DFT results

According to r2SCAN meta-GGA, a (001)-oriented surface of NpS₂ in P4/nmm (22.4 Å thin film) has a theoretical band gap of 0.0 eV.
According to r2SCAN+D3(BJ), YbOCl in C2/m has a cell volume per atom of 18 Å3/atom.
According to WC, the (100) surface of Cu2AlTeSe2 in Cmc21 (11.8 Å film) has a N(E) within ~0.2 eV of E_F of 0.654 states/eV per atom.
At the DFT (PBEsol) level, Ag₁₅In₄Bi in P4/mmm (remark: doubtful) shows a N(E) within ~0.4 eV of E_F of 0.311 states/eV per atom.
At the r2SCAN+D3(BJ)-ATM level, Se_S in KInS in Cmcm (1 out of 12) shows a theoretical HOMO-LUMO energy gap ΔE_HL of 0.000 eV.
At the HSE06+BSE level, WZ AlAs shows a median optical transition energy of 4.373 eV.
According to HSE06 hybrid DFT, a (110)-oriented surface of Ti₃Ni₅ in P4/mmm (4.3 Å thin film) (remark: doubtful: it includes the strain energy of another functional's geometry) has an E_surf of 1.9 J m⁻².
At the DFT (PBEsol) level, Ta_Y in y-Y₂Si₂O₇ (1 out of 8) (remark: doubtful: two programs disagree under PBEsol) shows a max. atomic spin moment m_s of 0.988 μ_B.
According to r2SCAN meta-GGA, a (110)-cut slab of Sc₂PtPd (slab thickness of about 9 Å) has a work function of 3.6 eV.
According to AM05, K₂PdS₂ in Cmc2₁ (remark: doubtful) has a hole effective mass (harmonic mean over directions) of 1.564 m₀.
At the HSE12s level, the (001) surface of Ba2Si in Pnma (14.9 Å film) shows a theoretical band gap of 0.2 eV.
According to r2SCAN meta-GGA, a (100)-oriented surface of NaAuSe₂ in P2₁/c (13.6 Å thin film) has an ionization potential (IP) of 5.5 eV.
According to r2SCAN+SOC, Cd substituting for Ta in θ-TaN in P-6m2 (1 in 18) has a N(E) within ~0.4 eV of E_F of 0.177 states/eV per atom.
At the GAM level, Pb₄CdTe₂Se₃ in Cm shows an electron effective mass of 0.15 m₀.
According to optPBE-vdW, Zr₃Te₂Se in R32 has a polycrystalline shear modulus in the Voigt-Reuss-Hill approximation of 58.34 GPa, a Young's modulus E in the Hill approximation of 146.0 GPa, a maximum phonon frequency at Γ (simulation cell) of 222.2 1/cm, an E_mix (ref. ZrTe and ZrSe, both P6̄m2) of 39.66 meV atom⁻¹, a Poisson's ratio (Voigt–Reuss–Hill average) of 0.251 and a speed of sound (longitudinal, polycrystalline) of 4.931 km/s.
At the HSE06 hybrid DFT level, Pt2NiCuAl2 in R3m shows a N(E) within ~0.4 eV of E_F of 0.307 states/eV per atom.